compound; space group; case; theory; remark; result
3C-SiC; F-43m; Li on Si's site, charge -1, 2 unpaired electrons; r²SCAN; rough, as its electronic state depends on the k-points; off-center displacement of Li 0.07 angstrom
gaseous W(C2Me2)(CO)4; -; name: (2-butyne)tetracarbonyltungsten; G0W0@ωB97X-D3(BJ)//ωB97X-D3(BJ); not checked against measurements; "ionization energy of occupied level 1, counted from the highest, degenerate levels grouped 7.4 eV; ionization energy of occupied level 2, counted from the highest, degenerate levels grouped 8.0 eV; ionization energy of occupied level 3, counted from the highest, degenerate levels grouped 9.3 eV; ionization energy of occupied level 4, counted from the highest, degenerate levels grouped 10.4 eV; ionization energy of occupied level 5, counted from the highest, degenerate levels grouped 10.4 eV; ionization energy of occupied level 6, counted from the highest, degenerate levels grouped 14.1 eV"
H-terminated Si(110) (apart from the reaction site); -; band of the Si-H stretch of SiH bonded to Ge and two Si (one mode per cell) beside the reacting site before the step BH3(g) → BH2* + H* (at two bonded surface atoms (bare Ge and bare Ge)), cell area 1.3 nm²; rev-vdW-DF2; -; wave number (harmonic) 2049 cm^-1
amorphous In-Ga-O with In:Ga = 2:1; -; "O atom (bonded to 1 In and 2 Ga; 2.73 Å from the defect) at an O vacancy (charge +2; the missing O was bonded to 2 In and 2 Ga; nearest metals Ga at 2.3 Å, Ga at 2.3 Å, In at 2.4 Å, In at 2.4 Å and In at 3.6 Å)"; LAK on r²SCAN geometries; "such values missed their lab check; a learned potential made the glass"; electric quadrupole coupling constant C_Q of the O-17 nucleus 4.11 MHz